PBE0-D3(BJ)//ωB97X-D3(BJ) predicts that dissociative electron ionisation of isolated BH3(OH2) (products: BH3, H2O⁺, 2 e⁻) (remark: not checked against measurements) has a thermochemical onset at 0 K of 12.95 eV.

PBE0-D3(BJ)//ωB97X-D3(BJ) gives the gas-phase electron-impact dissociative ionization e + BF2I → BFI⁺ + F + 2e (remark: not checked against measurements) a thermochemical onset at 0 K of 14.44 eV.

ωB97M-V//r2SCAN+rVV10 gives the etch step *HfBr2 + HBr(g) → *HfBr2-Br + H (on 1 O) (HBr splitting its H-Br bond; once the site has reacted with 2 HBr) on bare m-HfO2(001) surface (lateral cell area of 1.06 nm²) (remark: not checked against measurements; other bonds change too; the product isn't quite the equation's; the surface is metastable, as it has a lower form) a transition-state energy relative to the final state, ETS − EFS of 1.29 eV.

r2SCAN+rVV10 predicts that the band of the antisymmetric C-H stretch of CH2 bonded to C and N (mixed with the antisymmetric C-H stretch of CH3 bonded to N; the higher in wavenumber of 2 such; one mode per cell) at the reacting site after the step O-H* + Hf(NEtMe)4 → O-Hf(NEtMe)3* + HNEtMe on dimerized Si(100)-(2×1) slab with one Si–OH and one Si–H bond per dimer (all Si–OH on the same side of the row) (lateral cell size 1.2 nm²) (remark: not checked against measurements; this method's intensities are noisy on Si and Ge, and weak ones by twofold or more; the product may have lower forms) has an IR intensity per cell from the dynamic dipole normal to the surface of 0.4 km/mol.

transition-state theory on rev-vdW-DF2//r2SCAN+rVV10 predicts that the reaction O-H* + HfCl4 → O-HfCl3* + HCl (first ligand exchange) on α-quartz SiO2(0001) with 9.7 geminal silanols per nm² (1.44 nm² slab cell) (remark: r2SCAN+rVV10 missed its lab check on barriers; a higher saddle may lie on the way; the products lie above the transition state) has a decadic logarithm of the rate per available site in 1/s, from the gas phase over the barrier, at 1 Torr and 100 °C of 3.6, a decadic logarithm of the rate per available site in 1/s, from the gas phase over the barrier, at 1 Torr and 200 °C of 2.9, a decadic logarithm of the rate per available site in 1/s, from the gas phase over the barrier, at 1 Torr and 300 °C of 2.4, a decadic logarithm of the rate per available site in 1/s, from the gas phase over the barrier, at 1 Torr and 400 °C of 2.1, a log₁₀ of the first-order rate constant for reaction from the adsorbed state, in s⁻¹, at 100 °C of 5.8 and a log₁₀ of the first-order rate constant for reaction from the adsorbed state, in s⁻¹, at 200 °C of 7.2.

ωB97M-V//ωB97X-D3(BJ) predicts that the SiCl2(O2CH)⁻ + Cl dissociation channel of isolated SiCl3(O2CH)⁻ (remark: not checked against measurements) has a dissociation energy D_0 of 2.42 eV.

transition-state theory on ωB97M-V//r2SCAN+rVV10 predicts that the reaction Ge2H6(g) → GeH3* + GeH3* (dissociative adsorption; GeH3 goes to the Si atom and GeH3 to the Ge atom) at the two atoms of one dimer (bare Si and bare Ge) on otherwise H-saturated Si(001)(2×1) (2.36 nm² slab cell) (remark: r2SCAN+rVV10 missed its lab check on barriers; a lower path may exist) has a log₁₀ of the first-order rate constant for reaction from the adsorbed state, in s⁻¹, at 800 °C of 8.5 and a log₁₀ of the first-order rate constant for reaction from the adsorbed state, in s⁻¹, at 1000 °C of 9.1.

ωB97M-V//ωB97X-D3(BJ) gives gaseous GeMe(OMe)3 (name: trimethoxy(methyl)germane) (remark: the ion is at best metastable) a Ge 4p character of the excess-electron orbital in the relaxed anion of 34 %, an O 2p character of the excess-electron orbital in the relaxed anion of 28 %, a Ge 4s character of the excess-electron orbital in the relaxed anion of 21 %, a C 2p character of the excess-electron orbital in the relaxed anion of 6 %, a H 1s character of the excess-electron orbital in the relaxed anion of 4 % and a root-mean-square (RMS) radius of the orbital occupied by the extra electron in the geometry-optimized anion of 1.9 angstrom.